Calculated properties

1. elementary step CH3C(C)C(CC)CHCHCC* + * → CH3C(C)C(C)CHCHCC* + C* on Ru(0001): RPBE//rev-vdW-DF2 (remark: not checked against measurements) reaction energy with each species adsorbed separately -0.79 eV
2. clean molybdenum (110) surface, reaction Hf(OiPr)4 → C12H27HfO4* + H* (by C-H scission; Hf(OiPr)4 = tetraisopropoxohafnium), supercell area of 1.54 nm²: RPBE//r²SCAN+rVV10 (remark: not checked against measurements) reaction energy with the products still adsorbed, referenced to the separated reactants -0.25 eV
3. amorphous SiO2 with 4.1 OH per nm², reaction O-[C8H11O2Si]* + Ru(EtCp)2 → O-Ru(EtCp)* + [C8H11O2Si]EtCp (Ru(EtCp)2 = bis(ethylcyclopentadienyl)ruthenium) at a full inhibitor layer of trimethoxy(phenyl)silane (bound by SiPh(OMe)3 + H* → SiC8H11O2* + CH4O; 2.1 per nm²), less one molecule per cell,, 1.45 nm² cell: r²SCAN+rVV10 (remark: not checked against measurements; one patch of a glass that a learned potential made; the reference layer relaxed to a lower form; the slab has a lower form) reaction energy with the products still adsorbed, referenced to the separated reactants 2.99 eV, net reaction energy with reactants and products at infinite separation 3.77 eV
4. reaction of adsorbed CH with adsorbed O to form adsorbed OH and adsorbed C on W(110): r²SCAN+rVV10//rev-vdW-DF2 (remark: not checked against measurements) reaction energy with each species adsorbed separately 1.42 eV